{"formula": "C15 Cr2Hf", "xc": "r²SCAN", "net magnetic moment [μB per atom]": 0.00}
{"formula": "DyOSi", "sg": "R-3m", "xc": "vdW-DF3-opt2", "remark": "4f moments left out", "net magnetic moment [μB per atom]": 0.00}
{"formula": "ottemannite (S3Sn2)", "xc": "r²SCAN", "net magnetic moment [μB per atom]": 0.00}
{"formula": "BiIn2Te3", "sg": "Immm", "xc": "r²SCAN", "net magnetic moment [μB per atom]": 0.00}
{"formula": "Ba2Zr3WF20", "sg": "P1", "xc": "r²SCAN", "remark": "the magnetic order is undecided", "net magnetic moment [μB per atom]": 0.08}
{"formula": "Ga6Se7", "sg": "P21/m", "xc": "r2SCAN+rVV10", "net magnetic moment [μB per atom]": 0.00}
{"formula": "BeMgO2", "sg": "I-42d", "xc": "r²SCAN", "net magnetic moment [μB per atom]": 0.00}
{"formula": "Sc4TiN5", "sg": "Immm", "xc": "r²SCAN", "net magnetic moment [μB per atom]": 0.00}
{"formula": "rock-salt MgSe", "xc": "B3LYP", "net magnetic moment [μB per atom]": 0.00}
{"formula": "DyLaO3", "sg": "Pnma", "xc": "r²SCAN", "remark": "4f moments left out", "net magnetic moment [μB per atom]": 0.00}
{"formula": "BiCuO2", "sg": "P21/m", "xc": "r2SCAN+rVV10", "net magnetic moment [μB per atom]": 0.00}
{"formula": "TiGe", "sg": "Pnma", "xc": "r2SCAN+rVV10", "net magnetic moment [μB per atom]": 0.00}
{"formula": "V6NiRh", "sg": "Pm-3", "xc": "r²SCAN", "net magnetic moment [μB per atom]": 0.00}
{"formula": "antifluorite Na2O", "xc": "r2SCAN+rVV10", "net magnetic moment [μB per atom]": 0.00}
{"formula": "Mo2O6V", "sg": "P42/mnm", "xc": "r2SCAN+U+rVV10", "net magnetic moment [μB per atom]": 0.56}
{"formula": "hexagonal La2O2S", "xc": "HSE06", "net magnetic moment [μB per atom]": 0.00}
{"formula": "trigonal Na4O12Ti5", "xc": "r2SCAN+rVV10", "net magnetic moment [μB per atom]": 0.00}
{"formula": "Co4Ni", "sg": "I4/m", "xc": "r²SCAN", "net magnetic moment [μB per atom]": 1.61}
{"formula": "SSiTe", "sg": "C2/m", "xc": "r2SCAN+rVV10", "net magnetic moment [μB per atom]": 0.00}
{"formula": "Ba16MoO32Zr7", "sg": "P4/mmm", "xc": "r2SCAN0", "remark": "the magnetic order is undecided", "net magnetic moment [μB per atom]": 0.04}
{"formula": "Ho5Tl3", "sg": "P63/mcm", "xc": "r²SCAN", "remark": "4f moments left out", "net magnetic moment [μB per atom]": 0.00}
{"formula": "C16CuTa8Zr7", "sg": "P-1", "xc": "r²SCAN", "net magnetic moment [μB per atom]": 0.00}
{"formula": "cubic perovskite H3LiSr", "xc": "r²SCAN", "net magnetic moment [μB per atom]": 0.00}
{"formula": "RuSe2", "sg": "Pnnm", "xc": "r²SCAN", "net magnetic moment [μB per atom]": 0.00}